Calculated properties

Formula; Case; Functional; Remark; Result
bare α-Al2O3(0001); reaction Ta(NtBu)(NEt2)3 → Ta(NtBu)(NEt2)2* + NEt2* (dissociative adsorption), cell area 1.37 nm²; r2SCAN+rVV10; charges from the smooth valence density; "total Bader charge of the atoms that came from the gas (at the transition state) -0.09 e; total Bader charge of the atoms that came from the gas (with the products adsorbed) -0.14 e"
bare α-quartz SiO₂(0001) closed by siloxane bridges; "etch step (*O)3SiF + H2O(g) → (*O)2SiF(OH) + *OH (H2O breaking the Si-O back bond; once the site has reacted with 1 HF), cell area 1.44 nm²"; r2SCAN+rVV10; charges from the smooth valence density; "total Bader charge of the atoms that came from the gas (at the transition state) -0.05 e; total Bader charge of the atoms that came from the gas (with the products adsorbed) -0.13 e"
pristine (001) facet of monoclinic-phase ZrO₂; "etch step *ZrBr + HBr(g) → *ZrBr-Br + H (on 1 O), where Br is shared with Zr (HBr splitting its H-Br bond; once the site has reacted with 1 HBr), cell area 1.07 nm²"; r2SCAN+rVV10; "the saddle may be that of another motion; the surface is metastable, as it has a lower form; charges from the smooth valence density"; total Bader charge of the atoms that came from the gas (at the transition state) 0.01 e